First-principles data

compound; symmetry; system; method; remark; result
near-interface Si dangling bond with three N back-bonds at Si3N4 on both polar faces of GaN; -; 5.1 Å into the amorphous Si3N4 from interface 2, the N face, (000-1), of GaN against Si3N4, Fermi level at the VBM of GaN, against H2 molecules; r²SCAN; "one site in one model; not checked against measurements"; "E^f (q = +1), H-passivated site as reference 0.71 eV; E^f (q = 0), H-passivated site as reference 1.69 eV; E^f (q = -1), H-passivated site as reference 4.09 eV"
vacuum-separated Hf0.5Zr0.5O2 (101) slab containing 5 cation planes and constructed from the tetragonal structure (space group P42/nmc); -; indexed on a 3.6 × 3.6 × 5.2 Å cell, Hf and Zr in alternate planes, 1×2 cell, bare; one-shot HSE06 on r²SCAN+rVV10 orbitals and geometries; "not checked against measurements; the k-mesh can miss a band edge"; "ionization energy (IE) on the side with the higher vacuum energy 8.03 eV; ionisation energy on the lower-vacuum-level side 8.00 eV; electron affinity of the surface with the higher vacuum level 2.21 eV; electron affinity of the surface with the lower vacuum level 2.18 eV; calculated E_gap (counting any surface states) 5.82 eV"
Al(CH3) adsorbed on Cu(111); -; -; optB88-vdW//rev-vdW-DF2; the same calculation in rev-vdW-DF2 missed its lab check; E_f [reference phases: Al(s), CH4(g), H2(g)] -0.22 eV
clean TiN(100) surface; -; "reaction [C4H9O3P]H* + MoOCl4 → [C4H9O3P]MoOCl3* + HCl at a full inhibitor layer of butylphosphonic acid (bound by BuPO3H2 → PC4H10O3* + ½ H2; 5.6 per nm²), 1.78 nm² cell"; rev-vdW-DF2//r²SCAN+rVV10; "not checked against measurements; from a constrained structure, not a true saddle; its electronic state is in doubt; the adsorbed precursor is ionized, so this holds only at about one per cell"; activation barrier from the adsorbed state 6.48 eV
gaseous Mo(C4H6)(CO)3; -; name: (butadiene)tricarbonylmolybdenum; ωB97M-V without VV10//ωB97X-D3(BJ); -; electric dipole moment 3.79 D
interstitial O near the interface of SiO2 on Si3N4; -; 1.9 Å into the amorphous SiO2 from interface 1, bonded to 2 Si at charge +2, bonded to 2 Si at charge -2; r²SCAN; "one site in one model; includes a wider rearrangement of the stack; the defect moves or rebonds away from this site; not converged with the cell's size; the same calculation in HSE06 missed its lab check"; "U_eff = E(q+1) + E(q−1) − 2E(q) at q = +1 0.69 eV; U_eff = E(q+1) + E(q−1) − 2E(q) at q = 0 2.30 eV"
amorphous Al2O3 film on a monolayer of WSe2; -; "Al atom (bonded to 4 O at 1.74 to 1.82 Å; 2.2 Å into the amorphous Al2O3 from the interface) in a stack"; HSE06 on HSE06+D3(BJ) geometries; one small model of the interface; net charge on Al from ground-state IAO population analysis 1.35 e
Lu3Ru intermetallic; Pnma; r2SCAN structure, axes c < a < b; LAK + Boltzmann transport with a constant mean free path; the same calculation in r2SCAN missed its lab check; "apparent charge-carrier density from the modulus of the mean Hall constant at 295 K 0.748 ×10²² cm⁻³; Hall mobility per nanometre of carrier mean free path (T = 295 K) 2.14 cm2/V·s"